First-principles data

r2SCAN + SOC gives orthorhombic Bi2CuScS5 (space group No. 36) (remark: The undoped crystal's own electrons and holes change the coefficient by 10 μV/K or more up to 10¹⁸ per cm³ at 600 K and up to 10¹⁹ at 900 K, and the second set's often at heavier doping and lower temperature too. Those values, of which some even have their sign reversed, hang on the gap, and on giving electrons and holes the same relaxation time. r2SCAN usually makes a gap too narrow. HSE06 gives these bands a gap of 1.32 eV) a ni at 600 K of 9.1e+16 cm^-3 and a ni at 900 K of 2.3e+18 cm^-3.